Calculated properties

Co2VZr3 in Fmm2 was studied in HSE06, where its DOS near E_F (about ±0.4 eV) equals 0.783 states/eV per atom and its frequency of the highest optical mode at Γ in the computed cell equals 226.5 cm^-1. Nb5VN6 in P-62m was studied in PBEsol, where its DOS near E_F (about ±0.4 eV) equals 0.254 states/eV per atom, its shear modulus (VRH average) equals 210.8 GPa, its Hill-averaged Young's modulus equals 524.1 GPa, its elastic stiffness constant C11 equals 614.9 GPa, its elastic stiffness constant C12 equals 217.4 GPa and its elastic stiffness constant C13 equals 179.8 GPa. Within mBEEF, Al3Ga5N7Sb in P3m1 is found to have a DOS near E_F (about ±0.4 eV) of 0.068 states/eV per atom. CuAg2SbSe4 in I-42m was studied in r²SCAN, where its DOS near E_F (about ±0.4 eV) equals 0.288 states/eV per atom. Within MS-PBEl, L12 Pt3Hf is found to have a DOS near E_F (about ±0.4 eV) of 0.097 states/eV per atom. Y6C2NO3 in C2/m was studied in PBEsol, where its DOS near E_F (about ±0.4 eV) equals 0.136 states/eV per atom, its shear modulus (VRH average) equals 106.9 GPa, its Hill-averaged Young's modulus equals 259.2 GPa, its frequency of the highest optical mode at Γ in the computed cell equals 554.8 cm^-1, its E_mix (ref. Y2NO and Y2CO, both R-3m) equals -31.82 meV atom⁻¹ and its Poisson's ratio (Hill) equals 0.213. Pb3CdSe4 in Pm-3m was studied in PBEsol, where its DOS near E_F (about ±0.4 eV) equals 0.155 states/eV per atom, its shear modulus (VRH average) equals 28.20 GPa, its Hill-averaged Young's modulus equals 72.49 GPa, its frequency of the highest optical mode at Γ in the computed cell equals 110.0 cm^-1, its Poisson's ratio (Hill) equals 0.285 and its polycrystalline longitudinal elastic wave velocity v_l equals 3.408 km/s. Within LDA, MnCa2N2 in C2/m (remark: not the ground state) is found to have a DOS near E_F (about ±0.4 eV) of 0.550 states/eV per atom, a spin polarization near the Fermi level of 29.89 % and a largest on-site spin moment of 0.803 μ_B. WN in P63mc was studied in PBEsol, where its DOS near E_F (about ±0.4 eV) equals 0.394 states/eV per atom. FeN2 in Pnnm was studied in r²SCAN (remark: doubtful: it relaxed to a cell whose proportions differ from the given one's by over 8%), where its DOS near E_F (about ±0.4 eV) equals 0.274 states/eV per atom, its spin polarization near the Fermi level equals -34.91 % and its largest on-site spin moment equals 1.740 μ_B. Within WC, Co4Ni2AlIn5 in I4/mmm is found to have a DOS near E_F (about ±0.4 eV) of 0.678 states/eV per atom. InSb2AlP3As in Amm2 was studied in PBEsol, where its DOS near E_F (about ±0.4 eV) equals 0.428 states/eV per atom and its frequency of the highest optical mode at Γ in the computed cell equals 387.7 cm^-1.